Calculated properties

Ca4La3YIr4Zn4 (C2) by HSEsol+SOC (remark: doubtful: it includes the strain energy of another functional's geometry) -> mixing energy relative to CaLaIrZn and CaYIrZn in the Amm2 structure 1.305 meV/atom
Ca4LaY3Ir4Zn4 (C2) by r2SCAN+SOC (remark: doubtful: it includes the strain energy of another functional's geometry) -> mixing energy relative to CaLaIrZn and CaYIrZn in the Amm2 structure 1.094 meV/atom